PBEsol ΔSCF on r2SCAN+rVV10 geometries gives a Cl atom (bonded to W; accepting an H bond from O; one of 5 alike) of intact adsorbed WCl6 on HfO2 (amorphous, 6.7 surface OH per nm²) (coverage 0.84 per nm²) (remark: its lab check passed, but had no case like this; one small patch, and a learned potential made the glass; at best metastable, as a reacted form is lower; a bond of the surface opens) a Cl 2p3/2 core ionization energy (relative to the vacuum level of the surface with no adsorbate, calibrated using one experimental peak) of 202.69 eV.
PBEsol ΔSCF on r2SCAN+rVV10 geometries predicts that a Cl atom (bonded to In of the surface) of the adsorbed product of the step TiCl4 → TiCl3* + Cl* on bare InP(110) surface (coverage 0.68 per nm²) (remark: its lab check passed, but had no case like this; the product may have lower forms) has a Cl 2p3/2 core ionization energy (relative to the vacuum level of the surface with no adsorbate, calibrated using one experimental peak) of 202.58 eV.
PBEsol ΔSCF on r2SCAN+rVV10 geometries gives a surface Cl atom (bonded to Al, and to Hf of the adsorbate; accepting an H bond from O; 0.2 Å below the adsorbate-free surface's top heavy atom) beside the adsorbed product of the step O-H* + Hf(NEtMe)4 → O-Hf(NEtMe)3* + HNEtMe on chlorinated α-Al2O3(0001), with 5.1 terminal Cl and 5.1 bridging OH per nm² (coverage 0.73 per nm²) (remark: its lab check passed, but had no case like this; the product may have lower forms) a Cl 2p3/2 core ionization energy (relative to the vacuum level of the surface with no adsorbate, calibrated using one experimental peak) of 205.48 eV.
RPBE ΔSCF on r2SCAN+rVV10 geometries gives a Cl atom (bonded to W) of intact adsorbed WOCl4 on bare NiAl(110) (coverage 1.08 per nm²) (remark: its lab check passed, but had no case like this; partly dissociated, with a bond stretched by over 18%; a charge-transfer final state, so the main line may lie higher) an E_B(Cl 2p3/2) (E_F = 0, calibrated to one experimental line) of 197.90 eV.
RPBE ΔSCF on r2SCAN+rVV10 geometries predicts that a Cl atom (in AlCl2; bonded to Al) of the adsorbed product of the step AlCl3 → AlCl2* + Cl* on clean (0001) surface of cobalt (coverage 1.19 per nm²) (remark: its lab check passed, but had no case like this; the product may have lower forms) has an E_B(Cl 2p3/2) (E_F = 0, calibrated to one experimental line) of 198.94 eV.
RPBE ΔSCF on r2SCAN+rVV10 geometries predicts that a Cl atom (bonded to C, and to Cu of the surface; one of 2 alike) of intact adsorbed CCl4 on clean (111) surface of copper (coverage 1.14 per nm²) (remark: its lab check passed, but had no case like this; at best metastable, as a reacted form is lower) has an E_B(Cl 2p3/2) (E_F = 0, calibrated to one experimental line) of 199.87 eV.
HSE06 ΔSCF on r2SCAN+rVV10 geometries predicts that a Cl atom (bonded to Al; one of 2 alike) of intact adsorbed AlMeCl2 on trimethylsilylated α-cristobalite SiO2(101) (2.4 OSiMe3/nm², 2.4 OH/nm²) (coverage 0.61 per nm²) (remark: its lab check passed, but had no case like this; one of several forms of this termination) has a Cl 2p3/2 core ionization energy (relative to the vacuum level of the surface with no adsorbate, calibrated using one experimental peak) of 203.59 eV.
HSE06 ΔSCF on r2SCAN+rVV10 geometries gives a surface Cl atom (bonded to Ta of the adsorbate; 2.2 Å above the adsorbate-free surface's top heavy atom) beside reacted TaF5 (turned into ClF5Ta (with Cl from the slab, on Si)) on Si(100)-(2×1), with one Cl on each dimer atom (coverage 0.85 per nm²) (remark: its lab check passed, but had no case like this; other products may be lower) a Cl 2p3/2 core ionization energy (relative to the vacuum level of the surface with no adsorbate, calibrated using one experimental peak) of 204.56 eV.
r2SCAN ΔSCF on HSE06 geometries gives an added Cl atom (bonded to 1 Al at 2.18 Å and 1 In at 2.58 Å with an angle of 108°; 2.1 Å into the amorphous Al2O3 from the interface) at an O vacancy with added Cl (charge +1; 2.1 Å into the amorphous Al2O3 from the interface) in a stack of amorphous Al2O3 on amorphous InGaZnO4 (remark: atoms' shifts narrowly missed their lab check; one small model of the interface; includes a wider rearrangement of the stack) a core-level Cl 2p3/2 binding energy (on a scale that puts the mean O 1s line of the amorphous Al2O3 at 531 eV, calibrated to one measured line of each element) of 199.81 eV.
RPBE ΔSCF on r2SCAN+rVV10 geometries gives a Cl atom (in Cl3Mo; bonded to Mo) of reacted MoCl5 (split into Cl3Mo (on Si and Ti) and 2 × Cl (on Ti)) on bare C54-phase TiSi2(001) (coverage 0.64 per nm²) (remark: its lab check passed, but had no case like this; the thin slab distorts; the surface is metastable, as it has a lower form; may be in another magnetic state; other products may be lower) an E_B(Cl 2p3/2) (E_F = 0, calibrated to one experimental line) of 197.41 eV.
r2SCAN ΔSCF on r2SCAN+rVV10 geometries predicts that a Cl atom (bonded to 2 Ga of the surface) of reacted SiH2Cl2 (split into SiH2 (on O) and 2 × Cl (on Ga)) on pristine (010) facet of β-phase Ga2O3 (coverage 0.73 per nm²) (remark: its lab check passed, but had no case like this; the surface is metastable, as it has a lower form; other products may be lower) has a Cl 2p3/2 core ionization energy (relative to the vacuum level of the surface with no adsorbate, calibrated using one experimental peak) of 205.54 eV.
RPBE ΔSCF on r2SCAN+rVV10 geometries gives a Cl atom (bonded to 3 Ta of the surface) of reacted MoO2Cl2 (split into ClMo (on Ta), 2 × O (on Ta) and Cl (on Ta)) on bare θ-TaN(0001), ending in Ta (coverage 1.12 per nm²) (remark: its lab check passed, but had no case like this; the surface is metastable, as it has a lower form; other products may be lower) an E_B(Cl 2p3/2) (E_F = 0, calibrated to one experimental line) of 200.14 eV.
r2SCAN ΔSCF on r2SCAN+rVV10 geometries gives a Cl atom (bonded to Mo, and to Y of the surface; Cl-Mo 2.42 Å, Cl-surface Y 3.08 Å) of intact adsorbed MoO2Cl2 on bare bixbyite Y2O3(111) (coverage 0.52 per nm²) (remark: its lab check passed, but had no case like this; partly dissociated, with a bond stretched by over 18%; at best metastable, as a reacted form is lower) a Cl 2p3/2 core ionization energy (relative to the vacuum level of the surface with no adsorbate, calibrated using one experimental peak) of 204.22 eV.
r2SCAN ΔSCF on r2SCAN+rVV10 geometries gives a Cl atom (in BCl2; bonded to B; one of 2 alike) of reacted BCl3 (split into BCl2 (on O) and Cl (on Zn)) on fluorinated wurtzite ZnO(10-10) with 11.9 F per nm² (coverage 0.75 per nm²) (remark: its lab check passed, but had no case like this; the surface is metastable, as it has a lower form; other products may be lower) a Cl 2p3/2 core ionization energy (relative to the vacuum level of the surface with no adsorbate, calibrated using one experimental peak) of 206.38 eV.
r2SCAN ΔSCF on r2SCAN+rVV10 geometries gives a Cl atom (bonded to Si of the surface) of reacted Cl2 (split into Cl (on Ge) and Cl (on Si)) on dimer-reconstructed Si0.5Ge0.5(100) bearing OH on Si and H on Ge in all dimers, in an alternating left-right pattern along the row (coverage 0.82 per nm²) (remark: one random arrangement of the alloy; other products may be lower) a Cl 2p3/2 core ionization energy (relative to the vacuum level of the surface with no adsorbate, calibrated using one experimental peak) of 203.67 eV.